Calculated properties

crystal	symmetry	system	functional	remark	result	experiment
KCN₅O₂	Cc	-	SevenNet-0 (machine-learned potential)	-	lowest optical phonon at the zone centre (negative if imaginary) 39.99 cm⁻¹	-
Hf4Ag3AuCu16	P-43m	-	MACE-MPA-0 (machine-learned potential)	-	volume 14 Å³/atom	-
CuInSe₂	C2/m	P2/m order with 50% unlike pairs	GAM	-	density of states within about 0.4 eV of the Fermi level 0.409 states/eV per atom	-
Sc4ZrNi5	P4/mmm	-	DFT (PBEsol)	-	volume 15 Å³/atom	-
Ti₅Mo₄Ni	P4/mmm	-	DFT (PBEsol)	without LO-TO splitting	top optical phonon 294 cm-1	-
Ta₂Nb₂Ni₅	Immm	on the lattice of Ta2Nb2Ir5	PET-OMat-S (machine-learned potential)	-	shear modulus (Hill average) 18.27 GPa; Young's modulus (Hill average) 49.92 GPa; Poisson's ratio (Hill average) 0.366; longitudinal speed of sound in a polycrystal 2.997 km/s; transverse speed of sound in a polycrystal 1.377 km/s; elastic Debye temperature 182.9 K	-
anatase (TiO₂)	-	-0.5% uniaxial strain along [100]	HSE06 hybrid DFT	-	lattice constant c 9.628 Å; density 3.908 g/cm³; mean distance to the nearest neighbour 1.924 Å; shortest distance from O to its first shell of neighbours 1.921 Å; longest distance from O to its first shell of neighbours 1.988 Å; mean transverse strain 0.193 %	unstrained TiO2 (anatase, I41/amd): a = 3.785, c = 9.514 Å, density = 3.9 g/cm³
Al₃GaNPAs₂	Cm	-	DFT (PBEsol)	-	mean electron mass 0.16 m_e	-